DFT results

r²SCAN run on BiPt2Pd6 in #12 finished: average interband ε₂ between 800 and 2500 nm = 59
r²SCAN run on AlZn4La2Ge3 in #115 finished: average interband ε₂ between 800 and 2500 nm = 39
r²SCAN run on Ti3Zr3SiAs2 in #189 finished: average interband ε₂ between 800 and 2500 nm = 36
r²SCAN run on AlZr4As in #124 finished: average interband ε₂ between 800 and 2500 nm = 36
r²SCAN run on MgRuCuZn in Pmmm finished: average interband ε₂ between 800 and 2500 nm = 16
r²SCAN run on NaCl-type terbium monoselenide finished: average interband ε₂ between 800 and 2500 nm = 1.9
r²SCAN run on AuAg2SiS4 in #121 finished: average interband ε₂ between 800 and 2500 nm = 6.8
r²SCAN run on AuPdRh2Sc4 in #166 finished: average interband ε₂ between 800 and 2500 nm = 16